dielectric-dependent PBE0 gives amorphous Ta0.8Al0.2O2.3 on 4H-SiC (remark: a learned potential made the glass) a calculated energy gap of the insulator of 5.67 eV. dielectric-dependent PBE0 predicts that an a-Si<sub>0.9</sub>Zr<sub>0.1</sub>O<sub>2</sub> gate dielectric on 4H-SiC (remark: a learned potential made the glass) has a calculated energy gap of the insulator of 9.39 eV. dielectric-dependent PBE0 predicts that an a-Al<sub>0.8</sub>Ge<sub>0.2</sub>O<sub>1.6</sub> gate dielectric on GaN (remark: a learned potential made the glass) has a calculated energy gap of the insulator of 6.80 eV. dielectric-dependent PBE0 predicts that an a-Pr<sub>0.5</sub>Zr<sub>0.5</sub>O<sub>1.07</sub>N<sub>0.46</sub> gate dielectric on 4H-SiC (remark: a learned potential made the glass; 4f levels left out) has a calculated energy gap of the insulator of 3.71 eV. dielectric-dependent PBE0 gives an a-AlTaO<sub>4</sub> gate dielectric on GaN (remark: a learned potential made the glass) a calculated energy gap of the insulator of 6.36 eV. dielectric-dependent PBE0 gives an a-Ti<sub>0.8</sub>Nb<sub>0.2</sub>O<sub>2.1</sub> gate dielectric on GaN (remark: a learned potential made the glass) a calculated energy gap of the insulator of 4.67 eV. dielectric-dependent PBE0 gives an a-Ba<sub>0.8</sub>Be<sub>0.2</sub>O gate dielectric on 4H-SiC (remark: a learned potential made the glass) a calculated energy gap of the insulator of 4.01 eV. dielectric-dependent PBE0 predicts that an a-Ta<sub>0.8</sub>Si<sub>0.2</sub>O<sub>2.06</sub>N<sub>0.23</sub> gate dielectric on 4H-SiC (remark: a learned potential made the glass) has a calculated energy gap of the insulator of 5.19 eV.